| crystal | space group | case | theory | remark | result |
|---|---|---|---|---|---|
| tetragonal Ti₂Bi | I4/mmm | +1% biaxial strain in the (100) plane | HISS | doubtful: the cells may be in different spin or electronic states, so their differences needn't come from the stated change | density of states within about 0.2 eV of the Fermi level 0.508 states/eV per atom; energy relative to the unstrained cell 0.009 meV/atom |
| Hf3Mn2In | Cmmm | - | MACE-MPA-0 (machine-learned potential) | - | formation energy -0.09 eV per atom |
| Al5N2PAs2 | R3m | - | HSE03 | - | computed band gap 0.00 eV |
| orthorhombic TaW₂Mo | Immm | - | DFT-HSE06 | without LO-TO splitting | highest zone-center phonon 260 cm⁻¹ |